Calculated properties

crystal & symmetry & system & functional & ΔH$_{f}$ [eV/atom] \\
\hline
trigonal V$_{6}$Ta$_{3}$C$_{6}$O & P-31m, #162 & without spin polarization & r2SCAN & -0.75 \\